DFT results

When a neutral cobalt vacancy (VCo) in tetragonal CoPd5As (No. 123) (28-site supercell) is calculated with PBEsol+DMFT, the largest local d moment surviving at long times in the paramagnet is 1.927 Bohr magnetons and the largest instantaneous d-shell magnetic moment is 2.029 Bohr magnetons. When the (110) surface of tetragonal IrCoGa2 (No. 123) (8.3 Å thick layer) is calculated with PBEsol+DMFT, the largest local d moment surviving at long times in the paramagnet is 0.459 Bohr magnetons, the largest instantaneous d-shell magnetic moment is 1.477 Bohr magnetons and the ratio of the quasiparticle effective mass to the band mass is 1.545. When a neutral Mn-on-In antisite in MnRh2In (P4/mmm) (under -1% of biaxial strain in the (001) plane, 32-atom cell) is calculated with PBEsol+DMFT, the largest local d moment surviving at long times in the paramagnet is 3.980 Bohr magnetons and the largest instantaneous d-shell magnetic moment is 4.079 Bohr magnetons. We ran PBEsol+DMFT on monoclinic Ni3Bi2Te2 (No. 12) and found that its largest local d moment surviving at long times in the paramagnet is 0.093 Bohr magnetons, its largest instantaneous d-shell magnetic moment is 0.977 Bohr magnetons and its ratio of the quasiparticle effective mass to the band mass is 1.234. When a lithium atom occupying a magnesium lattice site (LiMg) (site 5 of 5) in hexagonal Mg15Co (No. 187) (substitution level 1/45) is calculated with PBEsol+DMFT, the largest local d moment surviving at long times in the paramagnet is 0.681 Bohr magnetons and the largest instantaneous d-shell magnetic moment is 1.380 Bohr magnetons. We ran PBEsol+DMFT on cubic WMnFe4 (No. 216) and found that its largest local d moment surviving at long times in the paramagnet is 3.390 Bohr magnetons and its largest instantaneous d-shell magnetic moment is 3.597 Bohr magnetons. When WMn2Ga (Fm-3m) is calculated with PBEsol+DMFT, the largest local d moment surviving at long times in the paramagnet is 0.502 Bohr magnetons, the largest instantaneous d-shell magnetic moment is 1.956 Bohr magnetons and the ratio of the quasiparticle effective mass to the band mass is 1.562. We ran PBEsol+DMFT on Co2In2SnSb (Cm) and found that its largest local d moment surviving at long times in the paramagnet is 0.226 Bohr magnetons, its largest instantaneous d-shell magnetic moment is 1.360 Bohr magnetons and its ratio of the quasiparticle effective mass to the band mass is 1.337. When hexagonal Sr2NiZn2P3 (No. 194) is calculated with PBEsol+DMFT, the largest local d moment surviving at long times in the paramagnet is 0.236 Bohr magnetons and the largest instantaneous d-shell magnetic moment is 0.971 Bohr magnetons. We ran PBEsol+DMFT on tetragonal Ti2CrGa2 (No. 127) and found that its largest local d moment surviving at long times in the paramagnet is 2.877 Bohr magnetons and its largest instantaneous d-shell magnetic moment is 3.361 Bohr magnetons. We ran PBEsol+DMFT on the (010) surface of orthorhombic BaVS3 (11.4 Å thick layer) and found that its largest local d moment surviving at long times in the paramagnet is 0.926 Bohr magnetons, its largest instantaneous d-shell magnetic moment is 1.895 Bohr magnetons and its ratio of the quasiparticle effective mass to the band mass is 1.906. We ran PBEsol+DMFT on the (001) surface of cubic NiBiSe (No. 198) (6.1 Å thick layer) and found that its largest local d moment surviving at long times in the paramagnet is 0.031 Bohr magnetons and its largest instantaneous d-shell magnetic moment is 0.997 Bohr magnetons. We ran PBEsol+DMFT on a film with its surfaces parallel to the (010) planes of Ir2Pt (approximately 12 Å thick, with Rh on the outermost Ir sites) and found that its largest local d moment surviving at long times in the paramagnet is 0.141 Bohr magnetons, its largest instantaneous d-shell magnetic moment is 1.302 Bohr magnetons and its ratio of the quasiparticle effective mass to the band mass is 1.050. When Ag substituting for Mn in B2 MnPd (Pm-3m) (6.25% Ag) is calculated with PBEsol+DMFT (remark: not the ground state), the largest local d moment surviving at long times in the paramagnet is 4.013 Bohr magnetons and the largest instantaneous d-shell magnetic moment is 4.086 Bohr magnetons. When a neutral native barium interstitial (Ba_{i}) in orthorhombic Ba4NiSbO8 (No. 65) (28-site supercell) is calculated with PBEsol+DMFT, the largest local d moment surviving at long times in the paramagnet is 1.862 Bohr magnetons and the largest instantaneous d-shell magnetic moment is 1.902 Bohr magnetons. When an arsenic atom occupying a sulfur lattice site (AsS) in orthorhombic Rb2NiS2 (No. 71) (25% As doping) is calculated with PBEsol+DMFT, the largest local d moment surviving at long times in the paramagnet is 0.166 Bohr magnetons and the largest instantaneous d-shell magnetic moment is 0.930 Bohr magnetons. We ran PBEsol+DMFT on the (10-10) surface of hexagonal La3Rh2NiSn3 (No. 189) (12.9 Å thick layer) and found that its largest local d moment surviving at long times in the paramagnet is 0.057 Bohr magnetons, its largest instantaneous d-shell magnetic moment is 1.173 Bohr magnetons and its ratio of the quasiparticle effective mass to the band mass is 1.057. We ran PBEsol+DMFT on the (111) surface of cubic Mn2Rh6B (No. 225) (17.9 Å thick layer) and found that its largest local d moment surviving at long times in the paramagnet is 4.157 Bohr magnetons and its largest instantaneous d-shell magnetic moment is 4.234 Bohr magnetons. We ran PBEsol+DMFT on a neutral aluminum-on-manganese antisite (AlMn) in cubic MnCoPtAl (No. 216) (32-site supercell) and found that its largest local d moment surviving at long times in the paramagnet is 3.684 Bohr magnetons and its largest instantaneous d-shell magnetic moment is 3.820 Bohr magnetons. We ran PBEsol+DMFT on rhombohedral NbCo2Ni (No. 166) and found that its largest local d moment surviving at long times in the paramagnet is 0.226 Bohr magnetons, its largest instantaneous d-shell magnetic moment is 1.736 Bohr magnetons and its ratio of the quasiparticle effective mass to the band mass is 1.512. When a titanium atom occupying a gadolinium lattice site (TiGd) in rhombohedral GdNiO3 (No. 167) (substitution level 1/8) is calculated with PBEsol+DMFT (remark: doubtful: the cells may be in different spin or electronic states, so their differences needn't come from the stated change), the largest local d moment surviving at long times in the paramagnet is 1.237 Bohr magnetons and the largest instantaneous d-shell magnetic moment is 1.571 Bohr magnetons. When a neutral chromium vacancy (VCr) in tetragonal CrMn2Al (No. 123) (32-site supercell) is calculated with PBEsol+DMFT, the largest local d moment surviving at long times in the paramagnet is 1.299 Bohr magnetons and the largest instantaneous d-shell magnetic moment is 2.326 Bohr magnetons. We ran PBEsol+DMFT on monoclinic CoAu5In2 (No. 6) and found that its largest local d moment surviving at long times in the paramagnet is 1.214 Bohr magnetons, its largest instantaneous d-shell magnetic moment is 1.698 Bohr magnetons and its ratio of the quasiparticle effective mass to the band mass is 2.938. We ran PBEsol+DMFT on a beryllium atom occupying a magnesium lattice site (BeMg) in geikielite (MgTiO3) (No. 148) (substitution level 1/8) and found that its largest local d moment surviving at long times in the paramagnet is 0.038 Bohr magnetons and its largest instantaneous d-shell magnetic moment is 1.179 Bohr magnetons. We ran PBEsol+DMFT on a palladium atom occupying a tantalum lattice site (PdTa) in orthorhombic Ta2O5 (No. 65) (substitution level 1/8) and found that its largest local d moment surviving at long times in the paramagnet is 0.119 Bohr magnetons and its largest instantaneous d-shell magnetic moment is 1.154 Bohr magnetons. When CoPt3 (Pm-3m) is calculated with PBEsol+DMFT, the largest local d moment surviving at long times in the paramagnet is 1.762 Bohr magnetons and the largest instantaneous d-shell magnetic moment is 1.986 Bohr magnetons. We ran PBEsol+DMFT on a tellurium atom occupying a selenium lattice site (TeSe) (3-fold site) in rhombohedral Cr4SbSe8 (No. 166) (substitution level 1/16) and found that its largest local d moment surviving at long times in the paramagnet is 3.410 Bohr magnetons and its largest instantaneous d-shell magnetic moment is 3.622 Bohr magnetons. When orthorhombic AgRh3Pt5 (No. 42) is calculated with PBEsol+DMFT, the largest local d moment surviving at long times in the paramagnet is 0.332 Bohr magnetons, the largest instantaneous d-shell magnetic moment is 1.309 Bohr magnetons and the ratio of the quasiparticle effective mass to the band mass is 1.169. When an arsenic atom occupying an oxygen lattice site (AsO) (next to 1 Sn and 2 Ti) in tetragonal Sn2TiO4 (No. 135) (substitution level 1/16) is calculated with PBEsol+DMFT, the largest local d moment surviving at long times in the paramagnet is 0.000 Bohr magnetons and the largest instantaneous d-shell magnetic moment is 1.214 Bohr magnetons. When tetragonal ZrMnPt2 (No. 139) is calculated with PBEsol+DMFT, the largest local d moment surviving at long times in the paramagnet is 3.630 Bohr magnetons and the largest instantaneous d-shell magnetic moment is 3.763 Bohr magnetons. When tetragonal Ti3Ru2Cu (No. 123) is calculated with PBEsol+DMFT, the largest local d moment surviving at long times in the paramagnet is 0.128 Bohr magnetons, the largest instantaneous d-shell magnetic moment is 1.612 Bohr magnetons and the ratio of the quasiparticle effective mass to the band mass is 1.145. We ran PBEsol+DMFT on an indium atom occupying a silicon lattice site (InSi) in tetragonal Ir2Ni4GaSi (No. 115) (substitution level 1/4) and found that its largest local d moment surviving at long times in the paramagnet is 0.299 Bohr magnetons and its largest instantaneous d-shell magnetic moment is 1.068 Bohr magnetons.